Computed values

Calculations on ScInGeSiO₇ (space group P1, triclinic) with DFT-PBEsol yield an average electron effective mass of 0.43 m_0.

With r2SCAN+D3(BJ), we obtain for a free-standing 2D crystal of AlCl₃ (aluminum chloride) (space group C2/m, monoclinic) (layer number N = 1) an average electron effective mass of 1.33 m_0.

Calculations on Zr₂SnPtS₈ (space group C2/m, monoclinic) with DFT (LDA) (remark: doubtful) yield an average electron effective mass of 0.54 m_0.

With DFT-PBE, we obtain for BaSrCu4O4 (space group I-4m2) an average electron effective mass of 0.39 m_0.

Calculations on As₄S₂Se₂BrCl₃ (space group Pm, monoclinic) with PBE+D3(BJ) yield an average electron effective mass of 0.39 m_0.

With DFT (LDA), we obtain for a free-standing 2D crystal of BAs (boron arsenide) (space group P3m1, trigonal) (layer number N = 1) an average electron effective mass of 0.16 m_0.

Calculations on a free-standing 2D crystal of Sb₃Ga₃Se₆Te₂S with DFT-PBE (remark: doubtful: the gap is so narrow that the bands may be inverted) yield an average electron effective mass of 0.30 m_0.

With DFT-r2SCAN, we obtain for GeSn3Si2N8 (space group Pm) an average electron effective mass of 0.26 m_0.

Calculations on ZnCd₃Te₂Se₂ (space group Fmm2, orthorhombic) with DFT-r2SCAN yield an average electron effective mass of 0.09 m_0.

With DFT-r2SCAN, we obtain for MgAgAs-type ScAuSn (remark: doubtful: the gap is so narrow that the bands may be inverted) an average electron effective mass of 0.52 m_0.

Calculations on Al₆As₂PSb₃ (space group Cm, monoclinic) with DFT-PBE yield an average electron effective mass of 0.12 m_0.

With DFT-PBEsol, we obtain for MgH₂MoO₅ (space group P1̄, triclinic) (remark: doubtful) an average electron effective mass of 3.66 m_0.

Calculations on In₃AlGa₂Se₆ (space group Cm, monoclinic) with r2SCAN+rVV10 (remark: doubtful: it relaxed to a cell whose proportions differ from the given one's by over 8%) yield an average electron effective mass of 0.25 m_0.

With mBJ, we obtain for ScAlN₂ (space group Cm, monoclinic) an average electron effective mass of 1.83 m_0.

Calculations on a free-standing 2D crystal of 3R-molybdenum diselenide (2 monolayers) with rVV10 yield an average electron effective mass of 0.68 m_0.

With rev-vdW-DF2, we obtain for WMoSe₄ (space group C2/m, monoclinic) (remark: doubtful) an average electron effective mass of 0.54 m_0.

Calculations on NaLiTaNbO₆ (space group R3, rhombohedral) with DFT-PBEsol (remark: doubtful) yield an average electron effective mass of 2.90 m_0.

With DFT-PBEsol, we obtain for ScIn₃O₆ (space group R3, rhombohedral) an average electron effective mass of 0.26 m_0.

With DFT-PBEsol, we obtain for Al₄As₃P (space group P4̄3m, cubic) an average electron effective mass of 0.30 m_0.

Calculations on Sn₃S₂Se₄ (space group Cm, monoclinic) with DFT-r2SCAN yield an average electron effective mass of 0.31 m_0.

Calculations on MgCdCu₄Si₂Se₈ (space group Pm, monoclinic) with DFT-PBEsol yield an average electron effective mass of 0.10 m_0.

Calculations on SnPtS₄ (space group P2/m, monoclinic) with PBE+D3(BJ) yield an average electron effective mass of 0.47 m_0.

With DFT-PBEsol, we obtain for ZrSiN₂O (space group Cc, monoclinic) an average electron effective mass of 2.19 m_0.

Calculations on Mg6SeS5 (space group P31m) with GLLB-SC yield an average electron effective mass of 0.30 m_0.